Computed values

At the r2SCAN level, Ta2MnAl3 in R-3m shows a mean Bader basin volume V_Bader of Ta of 18.4 Å^3, a mean Bader basin volume V_Bader of Mn of 24.6 Å^3 and a mean Bader basin volume V_Bader of Al of 10.0 Å^3.

At the r2SCAN level, Y6CP2Se3 in #12 shows a mean Bader basin volume V_Bader of Y of 15.3 Å^3, a mean Bader basin volume V_Bader of C of 22.9 Å^3, a mean Bader basin volume V_Bader of P of 29.9 Å^3 and a mean Bader basin volume V_Bader of Se of 31.6 Å^3.

According to r2SCAN+rVV10, SnCuGdTe3 in #63 has a mean Bader basin volume V_Bader of Gd of 18.3 Å^3, a mean Bader basin volume V_Bader of Cu of 16.0 Å^3, a mean Bader basin volume V_Bader of Sn of 25.5 Å^3 and a mean Bader basin volume V_Bader of Te of 37.0 Å^3.

According to r2SCAN, AmNa5O6 in #12 has a mean Bader basin volume V_Bader of Na of 8.1 Å^3, a mean Bader basin volume V_Bader of Am of 12.8 Å^3 and a mean Bader basin volume V_Bader of O of 16.3 Å^3.

At the r2SCAN level, Zn3Ce in #62 shows a mean Bader basin volume V_Bader of Ce of 21.8 Å^3 and a mean Bader basin volume V_Bader of Zn of 18.4 Å^3.

At the r2SCAN level, NpAs in Fm-3m shows a mean Bader basin volume V_Bader of Np of 22.4 Å^3 and a mean Bader basin volume V_Bader of As of 30.1 Å^3.

According to r2SCAN+rVV10, LuSeI in #59 has a mean Bader basin volume V_Bader of Lu of 14.7 Å^3, a mean Bader basin volume V_Bader of Se of 35.4 Å^3 and a mean Bader basin volume V_Bader of I of 49.6 Å^3.

According to r2SCAN, Ag2RuY3 in #123 has a mean Bader basin volume V_Bader of Y of 16.2 Å^3, a mean Bader basin volume V_Bader of Ru of 27.8 Å^3 and a mean Bader basin volume V_Bader of Ag of 28.8 Å^3.

According to r2SCAN, AlAu2MgCa in #119 has a mean Bader basin volume V_Bader of Ca of 14.8 Å^3, a mean Bader basin volume V_Bader of Mg of 6.2 Å^3, a mean Bader basin volume V_Bader of Au of 36.5 Å^3 and a mean Bader basin volume V_Bader of Al of 11.8 Å^3.

According to r2SCAN, PtErF7 in #14 has a mean Bader basin volume V_Bader of Er of 11.9 Å^3, a mean Bader basin volume V_Bader of Pt of 12.1 Å^3 and a mean Bader basin volume V_Bader of F of 13.6 Å^3.

According to r2SCAN+rVV10, FrFeTe2 in Immm has a mean Bader basin volume V_Bader of Fr of 43.9 Å^3, a mean Bader basin volume V_Bader of Fe of 14.8 Å^3 and a mean Bader basin volume V_Bader of Te of 47.5 Å^3.

According to r2SCAN, In4AgSr in #63 has a mean Bader basin volume V_Bader of Sr of 20.5 Å^3, a mean Bader basin volume V_Bader of Ag of 23.4 Å^3 and a mean Bader basin volume V_Bader of In of 27.9 Å^3.